formula	symmetry	system	theory	remark	electron effective mass m* [mₑ]
Sn2ZrHf2S10	P-3m1	-	r2SCAN meta-GGA	-	0.75
SrSn2NiF8	P2/m	-	r2SCAN meta-GGA	-	0.90
C3H3N7O3	P-1	+1.6% biaxial strain in the (100) plane, other dimensions held	HSE06+D3	-	8.41
Cs2AuP	Cmcm	-	SG4	-	0.36
SnMg2GeO4	Cm	-	DFT (PBEsol)	-	1.85
ZrGeSiN4	Imma	-0.5% biaxial strain in the (001) plane	DFT (PBEsol)	-	0.36
Bi2LaLi2Na	P-3m1	-	r2SCAN meta-GGA	-	0.43
AgAlSeSO8	C2/m	C2/m order with 100% unlike pairs	BEEF-vdW	-	0.60
Zn5Cd2Te7	R3m	-	r2SCAN meta-GGA	-	0.10
KAg3ZrSe2S2	Cmm2	+1% biaxial strain in the (001) plane	r2SCAN meta-GGA	-	0.31
GeHfO4	Amm2	-	DFT-LDA	-	0.68
HgLi2GeS2Se2	Fmm2	-2% biaxial strain in the (001) plane	r2SCAN meta-GGA	-	0.20
LaCN2Cl	P21/m	-3.6% biaxial strain in the (001) plane	DFT-LDA	-	1.14
SnCaTeO6	P312	+2% uniaxial strain along [1-100]	r2SCAN meta-GGA	-	0.42
C6H6N4O2	P-1	-	HISS	doubtful	2.80
BiYLa2O4Te2	Amm2	-3% uniaxial strain along [010], other dimensions held	r2SCAN meta-GGA	-	0.97